Calculated properties

Formula; System; Theory; Remark; z(97.3 fs) − z(0) for GaCl [angstrom]; z(119.8 fs) − z(0) for GaCl [angstrom]; z(145.3 fs) − z(0) for GaCl [angstrom]; z(172.3 fs) − z(0) for GaCl [angstrom]; z(199.3 fs) − z(0) for GaCl [angstrom]
OH-terminated a-InGaZnO₄, reconstructed, with 5.2 Cl/nm² substituted for OH; recoil ejection of GaCl from the surface, kick along the outward normal to the group GaCl as a whole with ligands that it shared with its neighbours, which has 3 Ga-O and 1 Cl-In bonds to the surface and whose Ga lies 3.27 Å below the highest atom, 1.16 nm² cell at 0 K, one trajectory after a recoil of 15.49 eV; r2SCAN molecular dynamics; a learned potential made the glass; 3.50; 4.01; 4.52; 5.02; 5.51